First-principles data

Q: What does r2SCAN+rVV10 give for MnSn3Te4 (Cmmm, no. 65)?
A: The cell volume per atom is 29.9 A^3/atom.

Q: What does r2SCAN+rVV10 give for GdRhBr6 (C2, no. 5)?
A: The cell volume per atom is 29.8 A^3/atom.

Task: estimate the r2SCAN result for Y2RuAu (Fm-3m, no. 225).
Answer: cell volume per atom 21.2 A^3/atom

Q: What does r2SCAN give for Y2HfRh5B2 (P4/mbm, no. 127)?
A: The cell volume per atom is 14.9 A^3/atom.

Task: estimate the r2SCAN result for MgThSe3 (Cmcm, no. 63).
Answer: cell volume per atom 24.5 A^3/atom

Q: What does r2SCAN give for KLi2ScCl6 (R3, no. 146)?
A: The cell volume per atom is 23.7 A^3/atom.

Task: estimate the r2SCAN+rVV10 result for ordered MnSe1.5S0.5 (P-3m1, no. 164).
Answer: cell volume per atom 20.2 A^3/atom

Q: What does r2SCAN+rVV10 give for C10H8N2O6V2Zn (P-1)?
A: The cell volume per atom is 10.5 A^3/atom.